Au3AgIn (11-20) surface (P3m1, no. 156), 4.6 Å film / PET-OMat-S (machine-learned potential) / surface energy 0.63 J/m2
FePdAs2Se2 (100) surface (P21, no. 4), 11.7 Å film / MACE-MPA-0 (machine-learned potential) / surface energy 0.67 J/m2
Al3As2Sb (11-20) surface (P3m1, no. 156), 8.3 Å film / DFT (LDA) (remark: doubtful: it includes the strain energy of another functional's geometry) / surface energy 0.79 J/m2
delafossite PdCoO2 (11-20) surface, 5.7 Å film / DFT-PBE / surface energy 1.47 J/m2
B1 HfC (001) surface, 16.3 Å film / DFT-PBE / surface energy 1.71 J/m2; vs experimental value: HfC (phase not stated): mean surface energy = 1.825 J/m² (1773 K, multiphase equilibrium)
CdZnSSe (11-20) surface (R3m, no. 160), 8.1 Å film / Stillinger-Weber (force field) / surface energy 0.93 J/m2
wurtzite CuCl (P63mc), (10-10) surface, 9.9 Å film / vdW-DF / surface energy 0.14 J/m2
MnZnS2 (P3m1), (11-20) surface, 7.7 Å film / DFT-PBEsol (remark: not the ground state) / surface energy 0.49 J/m2
PtPdGe2 (Pmc21), (010) surface, 18.8 Å film / PET-OMat-S (machine-learned potential) / surface energy 1.35 J/m2
tetragonal LaC2 (110) surface (I4/mmm, no. 139), 5.6 Å film / PET-OMat-S (machine-learned potential) / surface energy 0.55 J/m2
GaTaC2 (R3m), (11-20) surface, 5.2 Å film / PET-MAD-S 1.6 (machine-learned potential) / surface energy 2.09 J/m2
Fe5CoNi4 (110) surface (P2/m, no. 10), 6.4 Å film / MACE-MPA-0 (machine-learned potential) / surface energy 2.51 J/m2
B2 CoFe (110) surface, 12.1 Å film / DFT-PBEsol (remark: doubtful: it includes the strain energy of another functional's geometry) / surface energy 2.60 J/m2
ZnSnAsSb (11-20) surface (R3m, no. 160), 8.5 Å film / PW91 (remark: doubtful: it includes the strain energy of another functional's geometry) / surface energy 0.47 J/m2
W2Cr5 (110) surface (C2/m, no. 12), 12.0 Å film / DFT-r2SCAN (remark: doubtful) / surface energy 3.68 J/m2
AgRhO2 (10-10) surface (P63/mmc, no. 194), 5.3 Å film / MACE-MPA-0+D3(BJ) (machine-learned potential) / surface energy 1.12 J/m2
Cu3Ni (111) surface (Pm-3m, no. 221), 8.2 Å film / DFT-PBE / surface energy 1.85 J/m2
OsRuB4 (110) surface (Pmm2, no. 25), 9.7 Å film / DFT-PBE (remark: doubtful: it includes the strain energy of another functional's geometry) / surface energy 2.02 J/m2
AgBiS2 (11-20) surface (R-3m, no. 166), 4.0 Å film / PET-OMAD-S+D3(BJ) (machine-learned potential) / surface energy 0.68 J/m2
Ruddlesden-Popper Ba2PbO4 (001) surface (I4/mmm, no. 139), 19.9 Å film / SevenNet-l3i5 (machine-learned potential) / surface energy 0.50 J/m2
SnSiO4 (010) surface (Cmmm, no. 65), 12.7 Å film / CHGNet 0.3.0 (machine-learned potential) / surface energy 0.98 J/m2
In2PAs (11-20) surface (P3m1, no. 156), 4.3 Å film / MACE-MPA-0+D3(BJ) (machine-learned potential) / surface energy 0.60 J/m2
MgAl2 (P-3m1), (0001) surface, 21.5 Å film / DFT (LDA) (remark: doubtful: it includes the strain energy of another functional's geometry) / surface energy 1.08 J/m2
InScN2 (010) surface (Cm, no. 8), 8.9 Å film / r2SCAN+D3(BJ)-ATM (remark: doubtful: it includes the strain energy of another functional's geometry) / surface energy 1.76 J/m2